DFT results

F diffusion along the Σ5 (001) twist grain boundary in bcc W was studied in RPBE (remark: the same calculation in r2SCAN missed its lab check), where its segregation energy relative to the most stable site in bulk W (negative = favourable) equals -2.77 eV.